Crystal	Symmetry	Theory	Remark	Result
Fe2SiP	P21	r²SCAN	-	site magnetic moment (max.) 0.66 μ_B; magnetization 0.27 T; unsigned degree of spin polarisation at E_F 1 %; energy of the lowest non-ferromagnetic order relative to the ferromagnetic state 21 meV per magnetic atom
Ru2TiSb	No. 139	r2SCAN+rVV10	-	site magnetic moment (max.) 0.47 μ_B; magnetization 0.19 T; unsigned degree of spin polarisation at E_F 88 %; energy of the lowest non-ferromagnetic order relative to the ferromagnetic state 2 meV per magnetic atom
SrUN2	No. 166	r²SCAN	the magnetic order is undecided	site magnetic moment (max.) 1.41 μ_B; magnetization 0.00 T; unsigned degree of spin polarisation at E_F 0.0 %
cobalt monophosphide	No. 62	r²SCAN	-	site magnetic moment (max.) 0.31 μ_B; magnetization 0.15 T; unsigned degree of spin polarisation at E_F 53 %; energy of the lowest non-ferromagnetic order relative to the ferromagnetic state 7 meV per magnetic atom
CeNiBC	No. 129	r²SCAN	the magnetic order is undecided	site magnetic moment (max.) 0.20 μ_B; magnetization 0.08 T; unsigned degree of spin polarisation at E_F 43 %; energy of the lowest non-ferromagnetic order relative to the ferromagnetic state 1 meV per magnetic atom
Zr2CoNi	Fm-3m	r²SCAN	-	site magnetic moment (max.) 1.49 μ_B; magnetization 0.03 T; unsigned degree of spin polarisation at E_F 4 %; energy of the lowest non-ferromagnetic order relative to the ferromagnetic state 22 meV per magnetic atom
GdPdZn	No. 189	r²SCAN	-	site magnetic moment (max.) 7.11 μ_B; magnetization 0.00 T; unsigned degree of spin polarisation at E_F 0.0 %; energy of the lowest non-ferromagnetic order relative to the ferromagnetic state -5 meV per magnetic atom
CeRhSb	No. 62	r²SCAN	-	site magnetic moment (max.) 0.85 μ_B; magnetization 0.00 T; unsigned degree of spin polarisation at E_F 0.0 %; energy of the lowest non-ferromagnetic order relative to the ferromagnetic state -8 meV per magnetic atom
BaSc3Sb2	P4/nmm	PBE	-	site magnetic moment (max.) 0.23 μ_B; magnetization 0.00 T; unsigned degree of spin polarisation at E_F 0.0 %; energy of the lowest non-ferromagnetic order relative to the ferromagnetic state -2 meV per magnetic atom
MoCoP	No. 62	r²SCAN	the magnetic order is undecided	site magnetic moment (max.) 0.38 μ_B; magnetization 0.04 T; unsigned degree of spin polarisation at E_F 38 %; energy of the lowest non-ferromagnetic order relative to the ferromagnetic state 3 meV per magnetic atom
CrVO5	No. 8	r²SCAN	-	site magnetic moment (max.) 0.72 μ_B; magnetization 0.00 T; energy of the lowest non-ferromagnetic order relative to the ferromagnetic state -1 meV per magnetic atom
MnCo4ZnGe2	No. 123	r²SCAN	the magnetic order is undecided	site magnetic moment (max.) 3.21 μ_B; magnetization 0.80 T; unsigned degree of spin polarisation at E_F 3 %; energy of the lowest non-ferromagnetic order relative to the ferromagnetic state 0.0 meV per magnetic atom
Sr2FeTiO6	Fm-3m	r2SCAN+U	-	site magnetic moment (max.) 3.55 μ_B; magnetization 0.00 T; unsigned degree of spin polarisation at E_F 0.0 %; energy of the lowest non-ferromagnetic order relative to the ferromagnetic state -16 meV per magnetic atom
CeCo4In	No. 160	r²SCAN	the magnetic order is undecided	site magnetic moment (max.) 1.81 μ_B; magnetization 0.00 T; unsigned degree of spin polarisation at E_F 0.0 %
Mn2TeI2	No. 164	r2SCAN+rVV10	-	site magnetic moment (max.) 4.17 μ_B; magnetization 0.00 T; energy of the lowest non-ferromagnetic order relative to the ferromagnetic state -84.2 meV per magnetic atom
TaV	No. 65	r2SCAN+rVV10	-	site magnetic moment (max.) 1.17 μ_B; magnetization 0.00 T; unsigned degree of spin polarisation at E_F 0.0 %; energy of the lowest non-ferromagnetic order relative to the ferromagnetic state -41 meV per magnetic atom